Calculated properties

Task: estimate the PBEsol result for Ba4Cu2S5O (#12).
Answer: average nearest-neighbor distance at the 7-coordinate Ba site 3.084 Å

Q: What does HSE06 give for BaMgAsO4F (#15)?
A: The average nearest-neighbor distance at the 7-coordinate Ba site is 2.712 Å.